Computed values

1. K$_2$Na$_2$SSe [P4mm]: vdW-DF-cx calculated band gap 2.29 eV
2. CdPtH6 [R-3]: WC shear modulus (Hill average) 12.99 GPa, Young's modulus (Hill average) 34.95 GPa, elastic constant C11 66.44 GPa, elastic constant C12 20.06 GPa, elastic constant C13 19.81 GPa
3. CdZn3Te3S [Amm2]: PET-MAD-S 1.6 (machine-learned potential) shear modulus (Hill average) 20.61 GPa, Young's modulus (Hill average) 54.18 GPa, highest zone-centre vibration of the computed cell 266.0 cm⁻¹, energy of mixing from CdZn3S4 and CdZn3Te4 in the Amm2 structure 15.28 meV/atom, Poisson's ratio (Hill average) 0.314, longitudinal speed of sound in a polycrystal 3.746 km/s
4. GeNbTa [Fmmm]: HISS+SOC density of states within about 0.2 eV of the Fermi level 0.361 states/eV per atom
5. MgTi$_2$Zr [P4mm]: HSE06 (remark: doubtful: it includes the strain energy of another functional's geometry) formation energy 0.05 eV per atom
6. C$_4$Si$_3$Ti [Pmm2], biaxial ε$_∥$ = +0.5%, (001) plane: GFN1-xTB (tight binding) calculated band gap 0.99 eV
7. Cs2HfCl4Br2 [C2/m], +2% biaxial strain in the (100) plane: vdW-DF3-opt1 energy relative to the unstrained cell 2.394 meV/atom, mean in-plane stress, positive in tension 0.610 GPa
8. CSc$_2$SiTi [P4/mmm], using the Sc$_2$TiGaC cell parameters: LDA density of states within about 0.2 eV of the Fermi level 0.696 states/eV per atom
9. AgIn$_2$LiS$_4$ [I$\bar{4}$]: r2SCAN+D3(BJ)-ATM calculated smallest direct gap 1.773 eV
10. As$_2$K$_3$RbZn [R3m]: SevenNet-0 (machine-learned potential) elastic constant C44 5.13 GPa, Poisson's ratio (Hill average) 0.298, longitudinal speed of sound in a polycrystal 2.953 km/s, transverse speed of sound in a polycrystal 1.584 km/s, elastic Debye temperature 155.6 K
11. Ge$_8$PbSn$_3$ [P3m1], biaxial ε$_∥$ = -1.5%, (11$\bar{2}$0) plane: MACE-MPA-0 (machine-learned potential) energy relative to the unstrained cell 3.936 meV/atom, mean in-plane stress, positive in tension -1.551 GPa
12. FeB-type SiTi [Pnma]: optB88-vdW (remark: doubtful: it includes the strain energy of another functional's geometry) formation energy -0.69 eV per atom; vs measured: formation enthalpy -39.2 kcal/mol (298 K)